Computed values

the MoO2Br2* + Si* → MoO2Br* + SiBr* step on Si-terminated Mo3Si(110) bearing a Si precoverage of 17.7 atoms per nm² (surface cell area 1.35 nm²) was studied in harmonic transition-state theory on r2SCAN+rVV10//rev-vdW-DF2 (remark: the same calculation in rev-vdW-DF2 missed its lab check on clean surfaces' barriers; the surface itself rearranges; the layer rearranges into a higher form than its reference, and a lower one may exist; the search may have missed a lower arrangement of the layer; a lower path, on which other bonds change too, may exist), where its 300 °C reverse rate constant per site at unit coverages, log10(k/s⁻¹) equals 2.2.
an O vacancy near the interface of HfO2/SiO2 on Si(001) (model 2) (2.6 Å into the amorphous SiO2 from interface 1, the upper (001) face of Si against SiO2, total charge 0, reaction: Si-Si + H2O → Si-OH + H-Si) was studied in RPBE (remark: one path at one site in one model; may include a change elsewhere in the stack; not checked against measurements), where its ETS − EIS equals 0.96 eV, its barrier height for the reverse reaction equals 3.30 eV and its reaction energy ΔEr (EFS − EIS) equals -2.34 eV.
the first TS of Si-O cleavage (SiO2 cluster model Si(OSiH3)(OH)F-OSiH3, etchant H3PO4 with H3O⁺, aqueous) (3 further explicit waters, etchant at 1 mol/L, its parts already together, associative path; at this point: Si-O forms) was studied in B3LYP-D4/C-PCM, where its Si–O_LG distance (LG: leaving group) equals 1.640 Å, its modulus of the imaginary frequency ωi equals 95 1/cm, its silicon–oxygen separation along the forming bond equals 2.199 Å and its forming bond–leaving group bond angle equals 84 degrees.
Within r2SCAN, a one-layer AgSbP2S6 sheet adopting the CuInP2S6 structure (initialized with a polar distortion and relaxed) (remark: not checked against measurements; it has no polar well) is found to have a valence-band maximum (VBM) vs. vacuum above the slab of -6.079 eV and a vacuum-aligned CBM (top-side vacuum reference) of -4.136 eV.
the conversion of H2O and Hf(OH)3(OHfF3) to HfF3(OH) and Hf(OH)4 in an aqueous medium (un-ionized molecules at 1 M in pure water, without explicit solvation) was studied in ωB97M-V/SMD//B3LYP-D4 (remark: checked against only a few measurements), where its Gibbs free energy change for the reaction at 25 °C equals 10.1 kJ mol⁻¹ and its electronic reaction energy ΔE equals 38.2 kJ mol⁻¹.
Within HSE06 on r2SCAN geometries, an O atom (bonded to 1 In, 2 Ga and 1 Zn; 2.87 Å from the defect) at an O vacancy with one H 3.9 Å away (charge -1; as H on metal; the missing O was bonded to 2 In and 1 Ga; the metals nearest to the vacant site are In at 1.6 Å, In at 2.0 Å, In at 2.9 Å, In at 3.5 Å and Ga at 3.5 Å) in InGaZnO4 in a low-density amorphous state at 5.24 g/cm³ (remark: such values missed their lab check; a learned potential made the glass; metals trap two of the electrons, and in HSE06 such forms are almost never as stable as charge +1; the sign means little, as η is near 1) is found to have a C_Q(¹⁷O) of 2.88 MHz.
Within RPBE on r2SCAN geometries, vacancy-mediated calcium diffusion in rhodium aluminide [Pm-3m] (Al-site species + V_Al pair, chemical-potential range cut off by elemental precipitation or spontaneous vacancies, stability against other compounds not imposed) (remark: the same calculation in r2SCAN missed its lab check; an upper bound; diffusion in real samples may be far faster) is found to have a diffusion activation energy at the equilibrium vacancy concentration under Rh-rich conditions of 1.83 eV and a diffusion activation energy at the equilibrium vacancy concentration under Al-rich conditions of 3.42 eV.
An O atom (bonded to 2 In and 1 Ga; 2.91 Å from the defect) at interstitial H (charge -1; as H on metal; nearest metals In at 1.8 Å, In at 2.0 Å, Ga at 3.1 Å, Ga at 3.5 Å and Ga at 3.7 Å) in amorphous In-Ga mixed oxide with a molar In-to-Ga ratio of 1:1 was studied in LAK on r2SCAN geometries (remark: such values missed their lab check; a learned potential made the glass; usually not the lowest form at this charge), where its C_Q(¹⁷O) equals 4.06 MHz.
the reaction SiH4* → SiH3* + H* on Ni/Si-terminated NiSi(111) precovered with 1.9 dmap per nm² (1.54 nm² cell, dmap: 1-dimethylamino-2-propoxide) was studied in RPBE//rev-vdW-DF2 (remark: the layer has a lower arrangement that the search missed), where its transition-state energy referenced to the vapor-phase reactant equals 0.78 eV.
Within RPBE//r2SCAN+rVV10, the etch step (*N)2(*NH)SiF + CF4(g) → (*N)2SiF2 + *NH(CF3) (CF4 breaking the Si-N back bond (to *NH)) on (0001) surface of β-Si3N4 terminated by F (6.0 nm⁻²) and NH (6.0 nm⁻²) (1.50 nm² surface cell) (remark: not checked against measurements) is found to have an E_ads = E(surface + reactant) − E(surface) − E(reactant) of 0.19 eV, a ΔE_rxn from isolated reactants to product of 3.96 eV and a relative energy of the product at the best site found (separated reactants as zero) of 3.73 eV.
A niobium–scandium defect pair (Nb_Zr–Sc_Zr) in monoclinic zirconium oxide (charge +1, spin 1/2, about C1 symmetry, nucleus: O with 2 Zr at 2.18 to 2.26 Å and 1 Sc at 2.20 Å, with the most spin) was studied in HSE06 (remark: a lower, rearranged state exists), where its ¹⁷O principal hyperfine coupling constant (smallest in magnitude) equals 78.2 MHz, its ¹⁷O principal hyperfine coupling constant (middle by magnitude) equals 78.9 MHz, its principal component of A(¹⁷O) with the largest absolute value equals -290 MHz and its core contribution to the ¹⁷O Fermi contact term equals 105 MHz.
Cr on Zn's site in wurtzite ZnO [P63mc] (charge +1, spin 3/2, about Cs symmetry, nucleus: O with 1 Cr at 1.89 Å and 3 Zn at 2.04 Å, 1.89 Å from the atom with the most spin) was studied in PBEsol on HSE06 geometries, where its isotropic ¹⁷O HFCC equals 0.20 MHz, its anisotropic ¹⁷O hyperfine coupling constant b (A∥ = a + 2b) equals 2.96 MHz, its eQV_zz/h at the ¹⁷O nucleus equals -1.62 MHz and its N↑ − N↓ in the atom's Voronoi cell equals 0.031 electrons.
Within r2SCAN+rVV10, I on Sb's site in Al2SbAs [P-4m2] (an ordered alloy) is found to have a shortest I–Al bond length, q = +1 of 2.80 Å, an off-centre displacement of the I atom at charge +1 of 0.05 Å, a shortest I–Al bond length, q = 0 of 2.63 Å and an off-centre displacement of the I atom at charge 0 of 0.84 Å.
Within rev-vdW-DF2, the elementary step CH3CH2I* → CH3CHI* + H* on F-covered Mo(110) with 10.7 preadsorbed F atoms per nm² (surface cell area 1.12 nm²) (remark: this method missed its lab check on clean surfaces' barriers; the layer has a lower arrangement that the search missed; the layer rearranges into a higher form than its reference, and a lower one may exist) is found to have an ETS − EIS, with the adsorbed reactant as initial state of 1.21 eV.
An In atom (with a share of the trapped electrons; neighbours O at 2.13, 2.16, 2.16, 2.22 and 2.25 Å; nearest metal Zn at 2.88 Å; 2.53 Å from the defect) at interstitial H (charge -1; as a hydroxyl; nearest metals Zn at 2.4 Å, In at 2.5 Å, Zn at 2.6 Å, In at 2.7 Å and Zn at 2.7 Å) in amorphous In-Zn mixed oxide with a molar In-to-Zn ratio of 1:2 was studied in r2SCAN (remark: not checked against measurements; a learned potential made the glass; it may ionize in a larger cell; metals trap two of the electrons, and in HSE06 such forms are almost never as stable as charge +1; without the cell's charged background, about 0.2 eV higher per unit of positive charge; with the core hole its sign may differ), where its initial-state In 1s core-level binding energy shift relative to the In average in the defect-free film equals 0.12 eV and its initial-state In 1s core-level binding energy shift relative to the same atom in the defect-free structure equals 0.48 eV.
the surface step Si2H6* + F* → SiH3SiH2* + HF* on the Si-terminated (112) surface of tetragonal MoSi2 with 14.5 pre-adsorbed F per nm² (surface cell area 1.24 nm²) was studied in RPBE//rev-vdW-DF2 (remark: the surface itself rearranges; the layer rearranges into a lower form than its reference; the layer has a lower arrangement that the search missed; the barrier may be too high, as the path starts above the reactants' lowest state; the layer rearranges into a higher form than its reference, and a lower one may exist; may include a further rebuilding of the surface), where its E_act vs. separately adsorbed reactants equals 3.26 eV.